DFT results

[GGA-PBEsol] α-cristobalite SiO2(101) surface with 4.9 single silanol groups per nm², band of the antisymmetric deformation of CH3 bonded to O (2 modes per cell) at the reacting site after the step O-H* + SiMe3(OMe) → O-SiMe2(OMe)* + CH4, 1.6 nm² cell (remark: not checked against measurements; the product may have lower forms): IR intensity per cell with the field normal to the surface = 1.2 km/mol